DFT results

According to WC, the (110) facet of tetragonal Zn3AgRh2 (P4/mmm, #123) (8.6 Å thick) (remark: doubtful: it includes the strain energy of another functional's geometry) has a surface formation energy of 1.9 J/m².
According to PBEsol, a (010) thin film of TaCr2MnO8 (thickness: approx. 10 Å, indexing: ordered cell) (remark: not the ground state) has a theoretical E_gap of 0.0 eV.
According to PET-MAD-S 1.6 (machine-learned potential), the (100) facet of tetragonal VHfGe (P4/nmm, #129) (7.3 Å thick) has a surface formation energy of 2.5 J/m².
At the r2SCAN level, trigonal Al4In2N5As (P3m1, #156) shows an a-axis length of 3.362 Å and a c-axis length of 16.95 Å.
At the BLYP level, the (110) surface of MnFe2Ni3 (Amm2) (6.1 Å film) shows a workfunction of 3.5 eV.
At the WC level, orthorhombic NiCrCaP2 (F222, #22) shows an electronic density of states near the Fermi level (within about 0.4 eV) of 0.621 states/eV per atom.
At the PBEsol+SOC level, the (010) facet of orthorhombic AlCr (Pnma, #62) (4.1 Å thick) shows a workfunction of 4.6 eV.
At the PBEsol level, a neutral Li-site vacancy (VLi) in trigonal RhLiRb2H6 (P-3m1, #164) (60-atom cell, chemical potentials of the pure elements) shows an energy of formation of 3.5 eV.
At the PBEsol level, monoclinic ordered Ba0.5Sr0.5RuTeO6 (C2, #5) shows an isotropic shear modulus μ (Hill approximation) of 39.97 GPa, an aggregate Young's modulus Y (VRH) of 105.4 GPa, a Γ-point frequency of the computational cell's topmost phonon branch of 663.8 cm^-1, a maximum spin magnetic moment on a single atom of 1.214 μ_B, a formation energy referenced to the P312 phases of SrRuTeO6 and BaRuTeO6 of 6.752 meV per atom and a VRH Poisson's ratio of 0.318.
According to EAM (force field), monoclinic NiCu4Co3 (Pm, #6) has a shear sound speed (polycrystalline) of 2.695 km/s and a Debye temperature ΘD from the average sound velocity of 398.1 K.
At the HSEsol level, the (100) surface of Sc5BiSe4 (Immm) (7.8 Å film) shows a workfunction of 3.4 eV.
At the HSE06 level, the neutral Ge self-interstitial (Ge_i) in tetragonal NiHfGe2 (P4/nmm, #129) (32-atom cell, chemical potentials of the pure elements) (remark: doubtful: it includes the strain energy of another functional's geometry) shows an energy of formation of 3.0 eV.
According to HSE06, a neutral Ge-site vacancy (VGe) in half-Heusler IrNbGe (supercell size: 48 atoms) has a theoretical largest gap near EF of 0.415 eV, a total magnetization of the cell of 2 μ_B and a maximum spin magnetic moment on a single atom of 0.155 μ_B.
Measurements on SiO2 (phase not stated) find a formation enthalpy of -911 kJ/mol (298 K, crystalline). At the WC level, triclinic SiO2 (P1, #1) (remark: doubtful: it includes the strain energy of another functional's geometry) shows an E_form of -2.7 eV per atom.
At the HSE06 level, monoclinic Zr4C2O (C2/m, #12) (remark: doubtful: it includes the strain energy of another functional's geometry) shows an E_form of -1.4 eV per atom.
At the MACE-MPA-0 (machine-learned potential) level, tetragonal CoVSrP2 (I-4m2, #119) shows an E_form of -0.8 eV per atom.
According to HSE06, cubic SnYBa2O6 (Fm-3m, #225) has a B0 of 132 GPa.
According to HSE06, a (11-20) thin film of SnAuPdSb (around 8 angstroms thick, outermost tin swapped out for lead) has an electronic density of states near the Fermi level (within about 0.2 eV) of 0.348 states/eV per atom.
According to BLYP, an I-for-Te substitution (ITe) in cubic AuIr2Te4 (Fd-3m, #227) (substitution level 1/32) (remark: doubtful: it includes the strain energy of another functional's geometry) has a substitution energy of 0.6 eV.
According to vdW-DF3-opt1, tetragonal BiHfMg (P4/nmm, #129) has an electronic density of states near the Fermi level (within about 0.2 eV) of 0.324 states/eV per atom.
At the r2SCAN level, monoclinic Y4N2STe2 (C2/m, #12) shows a volume per atom of 24 Å^3/atom.
At the PET-OMat-S (machine-learned potential) level, a Pb-for-Mn substitution (PbMn) in L12 Pt3Mn (Pm-3m, #221) (substitution level 1/8) shows a substitution energy of 1.4 eV.
According to HSE06, tetragonal RhMnZr2 (P4/mmm, #123) (remark: doubtful: it includes the strain energy of another functional's geometry) has an E_form of -0.3 eV per atom.
At the PBEsol level, the (100) facet of orthorhombic AuBa2Se (Pmmn, #59) (9.1 Å thick) shows an average nearest-neighbor distance ⟨dNN⟩ of 3.135 Å, an extent of the slab's atomic coordinates along the surface normal of 6.767 Å and a minimum distance between any two atoms of 3.113 Å.